With PBE+D3(BJ), we obtain for Br2Cl2Nb (Cm) (at 3 GPa) a computed electronic band gap of 0.75 eV.